DFT results

crystal	case	theory	remark	log10(θ) at adsorption-desorption equilibrium for the intact molecule, 250 °C, reactions ignored
amorphous Si₃N₄, surface groups: 4.3 NH₂/nm² + 4.3 NH/nm²	SiH3Cl adsorbed, 1.16 nm² surface unit cell, gas-phase pressure of 10 Pa	transition-state theory on optB88-vdW//r²SCAN+rVV10	not checked against measurements; one patch of a glass that a learned potential made; the slab has a lower form	-5.3
a-SiO₂ with a surface OH coverage of 4.1 per nm²	H2 adsorbed on a full inhibitor layer of pivalic acid (bound by tBuCOOH + OH* → C5H9O2* + H2O; 2.8 per nm²), 1.45 nm² surface unit cell, gas-phase pressure of 10 Pa	transition-state theory on optB88-vdW//r²SCAN+rVV10	r2SCAN+rVV10 missed its lab check on layers' densities and losses; one patch of a glass that a learned potential made; the slab has a lower form	-6.6
bare tungsten(110)	(cyclopentadienyl)tris(dimethylamido)hafnium adsorbed on a full inhibitor layer of butylphosphonic acid (bound by BuPO3H2 → PC4H10O3* + ½ H2; 5.4 per nm²), less one molecule per cell,, 1.48 nm² surface unit cell, gas-phase pressure of 10 Pa	transition-state theory on optB88-vdW//r²SCAN+rVV10	not checked against measurements; the reference layer relaxed to a lower form; with estimated vibrations	-8.5
bare ruthenium(0001)	dicarbonyl(cyclopentadienyl)cobalt adsorbed, 1.01 nm² surface unit cell, gas-phase pressure of 10 Pa	transition-state theory on rev-vdW-DF2//r²SCAN+rVV10	this method missed its lab check on desorption	0.0